Calculated properties

According to r²SCAN+rVV10, hcp Fe [P6₃/mmc, no. 194] (uniaxial [11̄00] strain of +1%) has a DOS within ~0.2 eV of EF of 1.131 states/eV per atom, an average Fermi velocity of 3.771 10⁵ m/s, a ΔE vs. the undeformed cell of 1.551 meV per atom and a tension-positive uniaxial stress of 5.069 GPa.
At the LDA level, Ba₂Pb₂As₂O [I4/mmm, no. 139] shows a DOS within ~0.2 eV of EF of 0.155 states/eV per atom.
According to optPBE-vdW, YHfTi₂N₄ [P2/m, no. 10] has a DOS within ~0.2 eV of EF of 0.398 states/eV per atom.
According to LDA, Sc₅P₄S [I4/mmm, no. 139] has a DOS within ~0.2 eV of EF of 0.211 states/eV per atom.